Computed values

Crystal, Symmetry, System, Theory, Remark, Result
amorphous In-Zn mixed oxide with a molar In-to-Zn ratio of 5:1, -, "In atom (neighbours O at 2.05, 2.07, 2.09, 2.24 and 2.47 Å; nearest metal In at 3.13 Å), pristine structure from quench run 7", LAK ΔSCF on r2SCAN geometries, not checked against measurements; a learned potential made the glass, core-level In 3d binding-energy shift (relative to its element's mean in the defect-free film) 0.28 eV
non-crystalline In–Ga–Zn oxide with [In]:[Ga]:[Zn] = 2:1:1, -, "In atom (with a share of the trapped electrons; neighbours O at 2.09, 2.10, 2.21, 2.32 and 2.49 Å; nearest metal In at 2.89 Å; 4.07 Å from the defect) at interstitial H (charge -1; as a hydroxyl; nearest metals Zn at 2.6 Å, In at 2.7 Å, In at 3.0 Å, In at 3.1 Å and In at 3.1 Å)", LAK ΔSCF on r2SCAN geometries, "not checked against measurements; a learned potential made the glass; metals trap two of the electrons, and in HSE06 such forms are almost never as stable as charge +1; includes a lasting rearrangement of the glass; without the cell's charged background, about 0.2 eV higher per unit of positive charge", core-level In 3d binding-energy shift (relative to its element's mean in the defect-free film) -0.52 eV
amorphous In-Zn mixed oxide with a molar In-to-Zn ratio of 1:2, -, "In atom (with a share of the trapped electrons; neighbours O at 2.21, 2.24, 2.31 and 2.33 Å; nearest metal In at 3.16 Å; 3.2 Å from the defect) at interstitial H (charge -1; as a hydroxyl; nearest metals Zn at 2.2 Å, Zn at 2.4 Å, Zn at 2.5 Å, Zn at 2.5 Å and Zn at 2.6 Å)", r2SCAN ΔSCF, "not checked against measurements; a learned potential made the glass; it may ionize in a larger cell; metals trap two of the electrons, and in HSE06 such forms are almost never as stable as charge +1; includes a lasting rearrangement of the glass; without the cell's charged background, about 0.2 eV higher per unit of positive charge", core-level In 3d binding-energy shift (relative to its element's mean in the defect-free film) -0.58 eV
amorphous In2O3, -, "In atom (neighbours O at 2.12, 2.23, 2.24, 2.25, 2.45 and 2.52 Å; H at 1.91 Å; nearest metal In at 3.22 Å; 1.91 Å from the defect) at interstitial H (charge -1; as H on metal; nearest metals In at 1.9 Å, In at 2.0 Å, In at 2.8 Å, In at 3.3 Å and In at 3.6 Å)", LAK ΔSCF on r2SCAN geometries, "not checked against measurements; a learned potential made the glass; usually not the lowest form at this charge; without the cell's charged background, about 0.2 eV higher per unit of positive charge", core-level In 3d binding-energy shift (relative to its element's mean in the defect-free film) -0.17 eV
zinc-blende InP, "F4̄3m, no. 216", "In on the P site, charge -2, atom: In with 4 In at 2.61 to 2.62 Å, part of the defect", r2SCAN ΔSCF, "such values missed their lab check, which had only other elements; one k-point can split like atoms by about 0.3 eV", core-level In 3d binding-energy shift (relative to the perfect crystal) -2.12 eV; initial-state part of the In 3d shift (relative to the perfect crystal) -1.66 eV; final-state (screening) part of the In 3d shift (relative to the perfect crystal) -0.46 eV
amorphous HfO2 on amorphous In2O3, -, In atom (bonded to 5 O at 2.08 to 2.31 Å and 1 S at 2.69 Å; bonded to the added S; 1.1 Å into the amorphous HfO2 from the interface) at an O vacancy with added S (charge +2; 2.6 Å into the amorphous HfO2 from the interface) in a stack, PBEsol ΔSCF on HSE06 geometries, atoms' shifts narrowly missed their lab check; one small model of the interface; includes a wider rearrangement of the stack, core-level In 3d binding-energy shift (relative to the same atom without the defect) 0.15 eV; initial-state part of the In 3d shift (relative to the same atom without the defect) 0.28 eV; final-state (screening) part of the In 3d shift (relative to the same atom without the defect) -0.13 eV
amorphous In-Zn mixed oxide with a molar In-to-Zn ratio of 1:1, -, "In atom (with a share of the trapped electrons; neighbours O at 2.22, 2.27, 2.29 and 2.58 Å; H at 2.02 Å; nearest metal Zn at 2.79 Å; 1.53 Å from the defect) at an O vacancy with one H 2.3 Å away (charge -1; as H on metal; the missing O was bonded to 1 In and 3 Zn; the metals nearest to the vacant site are In at 1.5 Å, Zn at 1.7 Å, Zn at 1.9 Å, Zn at 2.4 Å and Zn at 3.4 Å)", HSE06 ΔSCF on r2SCAN geometries, "not checked against measurements; a learned potential made the glass; it may ionize in a larger cell; metals trap two of the electrons, and in HSE06 such forms are almost never as stable as charge +1; without the cell's charged background, about 0.2 eV higher per unit of positive charge", core-level In 3d binding-energy shift (relative to its element's mean in the defect-free film) -0.03 eV
amorphous In-Ga-Zn oxide (In:Ga:Zn = 3:1:2), -, "In atom (neighbours O at 2.08, 2.13, 2.21, 2.30 and 2.30 Å; H at 2.09 Å; nearest metal Zn at 3.16 Å; 2.07 Å from the defect) at an O vacancy holding two H (charge 0; as two H on metals; the missing O was bonded to 4 In; nearest metals In at 2.1 Å, In at 2.2 Å, In at 2.5 Å, In at 2.5 Å and Ga at 3.6 Å)", LAK ΔSCF on r2SCAN geometries, not checked against measurements; a learned potential made the glass, core-level In 3d binding-energy shift (relative to its element's mean in the defect-free film) 0.45 eV
amorphous In-Ga mixed oxide with a molar In-to-Ga ratio of 1:2, -, "In atom (with a share of the trapped electrons; neighbours O at 2.09, 2.12, 2.14 and 2.60 Å; nearest metal Ga at 2.54 Å; 3.17 Å from the defect) at interstitial H (charge -1; as a hydroxyl; nearest metals Ga at 2.5 Å, In at 2.7 Å, Ga at 3.1 Å, In at 3.2 Å and Ga at 3.2 Å)", HSE06 ΔSCF on r2SCAN geometries, "not checked against measurements; a learned potential made the glass; the structure isn't a minimum in HSE06; metals trap two of the electrons, and in HSE06 such forms are almost never as stable as charge +1; includes a lasting rearrangement of the glass; without the cell's charged background, about 0.2 eV higher per unit of positive charge", core-level In 3d binding-energy shift (relative to its element's mean in the defect-free film) -0.42 eV
amorphous In-Zn mixed oxide with a molar In-to-Zn ratio of 1:3, -, "In atom (neighbours O at 2.09, 2.13, 2.20, 2.21, 2.28 and 2.47 Å; nearest metal Zn at 3.05 Å), pristine structure from quench run 7", LAK ΔSCF on r2SCAN geometries, not checked against measurements; a learned potential made the glass, core-level In 3d binding-energy shift (relative to its element's mean in the defect-free film) 0.10 eV
amorphous SiO2 on amorphous InGaZnO4, -, In atom (bonded to 6 O at 2.03 to 2.27 Å; bonded to the added O; 4.6 Å into the amorphous InGaZnO4 from the interface) at interstitial O (charge -2; 3.6 Å into the amorphous InGaZnO4 from the interface) in a stack, PBEsol ΔSCF on HSE06 geometries, atoms' shifts narrowly missed their lab check; one small model of the interface; includes a wider rearrangement of the stack, core-level In 3d binding-energy shift (relative to the mean line inside the amorphous InGaZnO4 without the defect) -0.92 eV; initial-state part of the In 3d shift (relative to the mean line inside the amorphous InGaZnO4 without the defect) -0.95 eV; final-state (screening) part of the In 3d shift (relative to the mean line inside the amorphous InGaZnO4 without the defect) 0.03 eV
amorphous In-Ga mixed oxide with a molar In-to-Ga ratio of 1:5, -, "In atom (with a share of the trapped electrons; neighbours O at 2.14, 2.17, 2.21 and 2.22 Å; nearest metal Ga at 2.75 Å; 3.59 Å from the defect) at an O vacancy holding one H (charge -1; as H on metal; the missing O was bonded to 1 In and 2 Ga; nearest metals In at 1.9 Å, Ga at 2.0 Å, Ga at 2.8 Å, Ga at 3.5 Å and Ga at 3.6 Å)", LAK ΔSCF on r2SCAN geometries, "not checked against measurements; a learned potential made the glass; it may ionize in a larger cell; metals trap two of the electrons, and in HSE06 such forms are almost never as stable as charge +1; without the cell's charged background, about 0.2 eV higher per unit of positive charge", core-level In 3d binding-energy shift (relative to its element's mean in the defect-free film) -1.07 eV
non-crystalline In–Ga–Zn oxide with [In]:[Ga]:[Zn] = 4:1:1, -, "In atom (with a share of the trapped electrons; neighbours O at 2.10, 2.12, 2.17 and 2.63 Å; nearest metal In at 2.95 Å; 3.96 Å from the defect) at interstitial H (charge -1; as a hydroxyl; nearest metals In at 2.5 Å, In at 2.7 Å, In at 2.8 Å, In at 3.2 Å and In at 3.3 Å)", LAK ΔSCF on r2SCAN geometries, "not checked against measurements; a learned potential made the glass; metals trap two of the electrons, and in HSE06 such forms are almost never as stable as charge +1; includes a lasting rearrangement of the glass; without the cell's charged background, about 0.2 eV higher per unit of positive charge", core-level In 3d binding-energy shift (relative to its element's mean in the defect-free film) -0.37 eV
non-crystalline In–Ga–Zn oxide with [In]:[Ga]:[Zn] = 3:2:1, -, "In atom (with a share of the trapped electrons; neighbours O at 2.18, 2.18, 2.19 and 2.37 Å; nearest metal Ga at 2.68 Å; 1.85 Å from the defect) at an O vacancy holding one H (charge -1; as H on metal; the missing O was bonded to 1 In, 2 Ga and 1 Zn; nearest metals Ga at 1.8 Å, In at 1.9 Å, Ga at 2.3 Å, Zn at 2.3 Å and Ga at 3.5 Å)", r2SCAN ΔSCF, "not checked against measurements; a learned potential made the glass; metals trap two of the electrons, and in HSE06 such forms are almost never as stable as charge +1; without the cell's charged background, about 0.2 eV higher per unit of positive charge", core-level In 3d binding-energy shift (relative to its element's mean in the defect-free film) -0.14 eV
amorphous In-Ga-Zn oxide (In:Ga:Zn = 10:1:1), -, "In atom (neighbours O at 2.15, 2.18, 2.20 and 2.33 Å; H at 1.74 Å; nearest metal Zn at 3.33 Å; 1.74 Å from the defect) at interstitial H (charge -1; as H on metal; nearest metals In at 1.7 Å, Zn at 2.2 Å, Ga at 3.0 Å, In at 3.1 Å and In at 3.5 Å)", LAK ΔSCF on r2SCAN geometries, "not checked against measurements; a learned potential made the glass; usually not the lowest form at this charge; includes a lasting rearrangement of the glass; without the cell's charged background, about 0.2 eV higher per unit of positive charge", core-level In 3d binding-energy shift (relative to its element's mean in the defect-free film) 0.33 eV
amorphous Al₂O₃ film on amorphous In₃GaZn₂O₈, -, In atom (bonded to 5 O at 2.07 to 2.44 Å; 5.2 Å from the defect's centre; 0.6 Å into the amorphous Al2O3 from the interface) at an O vacancy with added H (charge +3; 0.9 Å into the amorphous In3GaZn2O8 from the interface) in a stack, r2SCAN ΔSCF on HSE06 geometries, atoms' shifts narrowly missed their lab check; one small model of the interface; includes a wider rearrangement of the stack; atoms move off their sites; the passivant doesn't stay bonded at the defect; includes this model's interface dipole, core-level In 3d binding-energy shift (relative to the mean line inside the amorphous In3GaZn2O8 without the defect) 1.39 eV